WC predicts that Ba$_2$SrLa$_4$O$_9$ in R3 (remark: doubtful: it includes the strain energy of another functional's geometry) has an energy of mixing from Ba3La4O9 and Sr3La4O9 in the R3 structure of -0.969 meV/atom.